formula & symmetry & system & theory & result \\
\hline
Pt$_{2}$Cu$_{3}$Au$_{3}$ & No. 10 & 1 + 1 superlattice & r2SCAN & mean Au–neighbor distance (12 nearest neighbors) 2.761 Å; mean Cu–neighbor distance (12 nearest neighbors) 2.752 Å \\
Pd$_{6}$CuAuIn$_{2}$ & No. 2 & 2 + 2 superlattice & r2SCAN & mean Au–neighbor distance (12 nearest neighbors) 2.845 Å \\
Ti$_{2}$AgAu & No. 25 & 3 + 3 superlattice & r2SCAN & mean Au–neighbor distance (12 nearest neighbors) 2.880 Å \\
Ag$_{3}$Au$_{3}$Sn$_{2}$ & No. 25 & 1 + 1 superlattice & r2SCAN & mean Au–neighbor distance (12 nearest neighbors) 3.008 Å \\
Cu$_{5}$Au$_{5}$Sn$_{2}$ & No. 4 & 2 + 2 superlattice & r2SCAN & mean Au–neighbor distance (12 nearest neighbors) 2.909 Å; mean Cu–neighbor distance (12 nearest neighbors) 2.777 Å \\